First-principles data

According to DFT (LDA), monoclinic (P21/c) Hf0.5Zr0.5O2 with Be on 9.38% of the cation sites and compensating vacancies on 4.69% of the O sites (stress-free, one quasi-random Zr15Hf14Be3O61 cell) (remark: not checked against measurements) has a ΔE relative to the polar Pca2_1 phase of -46.7 meV per formula unit.
According to DFT-PBEsol, Sn-substituted Pbcn HfO2 (3.12% of cation sites) containing uncompensated O-site vacancies on 1.56% of O sites (stress-free, one quasi-random Hf31SnO63 cell) (remark: not checked against measurements) has a ΔE relative to the polar Pca2_1 phase of 64.0 meV per formula unit.
According to r²SCAN+rVV10, tetragonal (P42/nmc) HfO2 with Al on 12.5% of the cation sites and compensating vacancies on 3.12% of the O sites, with the dopants clustered on neighbouring sites (stress-free, Hf28Al4O62 cell) (remark: this method missed its lab check; the tetragonal cell is distorted, and is tetragonal only on average) has a ΔE relative to the polar Pca2_1 phase of 1.0 meV per formula unit.
At the HSE06 on r²SCAN+rVV10 geometries level, Pb-doped m-Hf0.5Zr0.5O2 (P21/c), 6.25 cat% Pb, with 3.12% compensating O vacancies (stress-free, one quasi-random Hf15Zr15Pb2O62 cell) (remark: not checked against measurements) shows a ΔE relative to the polar Pca2_1 phase of -35.6 meV per formula unit.
According to DFT (LDA), antipolar Pbca-ZrO2 with 6.25% of the host cations replaced by beryllium and 3.12% of the oxygen sites left vacant to compensate (stress-free, one quasi-random Zr30Be2O62 cell) (remark: not checked against measurements) has a ΔE relative to the polar Pca2_1 phase of -0.9 meV per formula unit.
At the DFT (LDA) level, antipolar orthorhombic (Pbca) ZrO2 with Sn on 12.5% of the cation sites (stress-free, one quasi-random Zr28Sn4O64 cell) (remark: not checked against measurements) shows a ΔE relative to the polar Pca2_1 phase of -11.7 meV per formula unit.
At the DFT-PBEsol level, Mg-doped m-HfO2 (P21/c), 9.38 cat% Mg, with 4.69% compensating O vacancies (stress-free, one quasi-random Hf29Mg3O61 cell) (remark: not checked against measurements) shows a ΔE relative to the polar Pca2_1 phase of -50.9 meV per formula unit.
According to DFT-r2SCAN, orthorhombic Pbca (antipolar) Hf0.5Zr0.5O2 doped with Ge at a 6.25% cation-site fraction and made O-deficient by uncompensated vacancies on 3.12% of O sites (stress-free, one quasi-random Hf15Zr15Ge2O62 cell) (remark: not checked against measurements) has a ΔE relative to the polar Pca2_1 phase of -3.8 meV per formula unit.
At the HSE06 on r²SCAN+rVV10 geometries level, Pbcn-HfO2 containing 12.5 at.% Nb (cation basis) and 6.25 at.% N (anion basis) (stress-free, one quasi-random Hf28Nb4O60N4 cell) (remark: not checked against measurements) shows a ΔE relative to the polar Pca2_1 phase of -15.3 meV per formula unit.
At the DFT (LDA) level, Si-doped t-ZrO2 (P42/nmc, 3.12% Si on cation sites) (stress-free, one quasi-random Zr31SiO64 cell) (remark: the same calculation in r2SCAN+rVV10 missed its lab check) shows a ΔE relative to the polar Pca2_1 phase of -31.9 meV per formula unit.
According to HSE06 on r²SCAN+rVV10 geometries, the tetragonal (P42/nmc) phase of ZrO2 doped with Zn on 9.38% of cation sites, with 4.69% of the O sites vacant for charge compensation (stress-free, one quasi-random Zr29Zn3O61 cell) (remark: the same calculation in r2SCAN+rVV10 missed its lab check; the tetragonal cell is distorted, and is tetragonal only on average) has a ΔE relative to the polar Pca2_1 phase of -50.1 meV per formula unit.
At the DFT-r2SCAN level, the tetragonal (P42/nmc) phase of ZrO2 doped with Ca on 6.25% of cation sites, with 3.12% of the O sites vacant for charge compensation (stress-free, one quasi-random Zr30Ca2O62 cell) (remark: the same calculation in r2SCAN+rVV10 missed its lab check; the polar phase is strongly distorted) shows a ΔE relative to the polar Pca2_1 phase of -19.2 meV per formula unit.
At the DFT-PBEsol level, Ce-doped t-Hf0.5Zr0.5O2 (P42/nmc, 9.38% Ce on cation sites) (stress-free, one quasi-random Zr15Hf14Ce3O64 cell) (remark: the same calculation in r2SCAN+rVV10 missed its lab check) shows a ΔE relative to the polar Pca2_1 phase of 26.7 meV per formula unit.
According to r²SCAN+rVV10, tetragonal P42/nmc HfO2 with V substituting 6.25% of the cation sites and N substituting 3.12% of the anion sites (stress-free, one quasi-random Hf30V2O62N2 cell) (remark: this method missed its lab check) has a ΔE relative to the polar Pca2_1 phase of 37.6 meV per formula unit.
At the DFT-r2SCAN level, antipolar orthorhombic (Pbca) HfO2 with Ce on 6.25% of the cation sites, with the dopants filling adjacent cation planes in turn, normal to the polar phase's c axis (stress-free, Hf30Ce2O64 cell) (remark: not checked against measurements) shows a ΔE relative to the polar Pca2_1 phase of -12.8 meV per formula unit.
According to DFT (LDA), antipolar orthorhombic Pbca HfO2 with 3.12% uncompensated O vacancies on the O sites (stress-free, Hf32O62 cell) (remark: not checked against measurements) has a ΔE relative to the polar Pca2_1 phase of -20.2 meV per formula unit.